* (010)-oriented MoRuGe4 surface (P2_1/m, no. 11), 3.5 Å film: PET-OMAD-S (machine-learned potential) surface energy σ 1.51 J/m2
* Ta4Nb3WIr2 (Amm2, no. 38): r2SCAN formation energy -0.31 eV per atom
* K2PdF4 (potassium tetrafluoropalladate(II)) (C2/m, no. 12): HSE06 mean atomic volume 18.1 Å³/atom
* (010)-oriented InAl2AsSb2 surface (Imm2, no. 44), 19.4 Å film: HSE06 calculated E_gap 1.22 eV
* In3AlP3As (R3m, no. 160), Se at the As position (next to 4 In), 1 in 6: HSE06 (remark: doubtful: it includes the strain energy of another functional's geometry) substitutional energy 0.56 eV
* (010)-oriented Ti5C4O surface (Immm, no. 71), 8.5 Å film: LDA average DOS within approximately ±0.2 eV of the Fermi level 0.216 states/eV per atom
* Pt2Ge (P31m), Ni substituting for Pt (11-fold site), 1 in 18: PBEsol substitutional energy 0.23 eV
* PtAgBi6 (R-3, no. 148), Au at the Ag position, 1 in 4: HISS (remark: doubtful) average DOS within approximately ±0.4 eV of the Fermi level 0.367 states/eV per atom
* Tl2GeF6 (thallium hexafluorogermanate) (Fm-3m, no. 225), (110) surface, 6.0 Å film: HSE06 calculated minimum direct band gap 6.146 eV
* SrRhZn (P4/nmm): PBEsol second-order elastic constant C33 39.30 GPa, second-order elastic constant C44 14.18 GPa, Poisson's ratio (Voigt–Reuss–Hill average) 0.258, vL (polycrystal) 3.306 km s⁻¹, transverse acoustic velocity vT in polycrystalline form 1.889 km s⁻¹, ΘD (elastic) 220.2 K
* ZrSn2S6 (P-31m, no. 162), 2D sheet, 2 layers: rVV10 (remark: doubtful: the cells may differ in a second way, such as a distortion that only some of them made, so their differences needn't come from the stated change) calculated minimum direct band gap 0.840 eV
* (110)-oriented Ir2Rh surface (I4/mmm, no. 139), 9.5 Å film: MS0 average DOS within approximately ±0.2 eV of the Fermi level 1.130 states/eV per atom
* FeCo5Ni12 (Cmmm), neutral Co vacancy (site 3 of 3), 36-atom cell: PBEsol mean outward relaxation of the nearest neighbours around the defect -0.025 Å, maximum atomic displacement in the host lattice 0.077 Å
* Hf3Ti2C2N3 (Imm2, no. 44): HSE06 calculated E_gap 0.00 eV
* CrSnO2 (P6_3/mmc, no. 194), Cu at the Cr position, 1 in 8: r2SCAN a-axis length 3.060 Å, lattice constant c 12.96 Å, mean distance between the dopant and its 6 nearest neighbours 2.105 Å, volumetric strain based on volume per atom -0.899 %
* (110)-oriented AgInBi surface (F-43m, no. 216), 7.2 Å film: r²SCAN+SOC calculated E_gap 0.00 eV